Calculated properties

Formula & Space group & Case & Theory & Remark & Result \\
\hline
ZnAuPS$_{4}$(112) & I$\bar{4}$ & - & r²SCAN+rVV10 & - & surface energy 0.5 J/m² \\
Li$_{2}$TiS$_{3}$ & R$\bar{3}$ & - & r²SCAN & - & shear modulus 40 GPa; Young's modulus 97 GPa \\
V$_{3}$OsN & Pm$\bar{3}$m & - & r²SCAN, for the best-conducting or the mean polarisation & above a zero of ε1 at 0.63 eV that is too damped to count & energy of the lowest plasmon for the best-conducting or the mean polarisation 12.41 eV \\
Bi3Al2GaInAs & Cm & - & r²SCAN & - & shear modulus 26 GPa; Young's modulus 66 GPa \\
CsNiO2 & P622 & - & r²SCAN+U & - & density 4.69 g/cm³ \\
Sr$_{3}$TiV$_{2}$O$_{9}$(01$\bar{1}$2) & P$\bar{3}$m1 & - & r²SCAN & - & surface energy 1.1 J/m² \\
Ga$_{5}$P$_{3}$Se$_{3}$ & Pc & - & AMSET (on r²SCAN's bands) & - & mobility of electrons in the photodiode 225.5 cm²/(V s); mobility of holes in the photodiode 56.7 cm²/(V s) \\
NOF$_{3}$(010) & Pnma & - & r²SCAN+rVV10 & - & surface energy 0.0 J/m² \\
SnC$_{2}$NH$_{8}$I$_{2}$Br & P1 & - & optB86b-vdW & - & computed band gap 0.9 eV \\
VOF$_{3}$ & P$\bar{4}$2$_{1}$m & - & r²SCAN+U+rVV10 & - & bulk modulus 21 GPa \\
Ba$_{6}$SrBi$_{3}$F$_{8}$ & P4mm & - & r²SCAN+rVV10 & - & formation energy -3.2 eV per atom \\
PbBi$_{4}$Nb$_{2}$O$_{11}$Te & Pmc2$_{1}$ & - & r²SCAN & - & density 8.47 g/cm³; energy above competing phases 12 meV/atom; cohesive energy 4.91 eV/atom \\
Co2AlRh3S8 & P4332 & - & r²SCAN+rVV10 & - & formation energy -0.7 eV per atom \\
KGaTe$_{2}$ & Cc & - & r²SCAN+rVV10 & - & volume 35 Å³ per atom \\
LiInSb$_{4}$ & Pnma & - & r²SCAN & - & density 5.30 g/cm³; energy above competing phases 60 meV/atom; cohesive energy 2.55 eV/atom \\
Li2Ti2NiPdIn2 & P-4m2 & temperature: 300 & Boltzmann equation in PET-MAD, on a structure that the potential relaxed and DFT didn't & - & share of the lattice thermal conductivity that is tunnelling between modes at 300 K by the Boltzmann equation in a learned potential 3.78 %; share of the heat-carrying phonons' scattering that is by four-phonon collisions at 300 K by the Boltzmann equation in a learned potential 9.0 %; free path beyond which half of the heat is carried at 300 K by the Boltzmann equation in a learned potential 26.9 nm; lattice thermal conductivity along a at 300 K by the Boltzmann equation in a learned potential 3.97 W/(m K); lattice thermal conductivity along b at 300 K by the Boltzmann equation in a learned potential 3.97 W/(m K); lattice thermal conductivity along c at 300 K by the Boltzmann equation in a learned potential 3.66 W/(m K) \\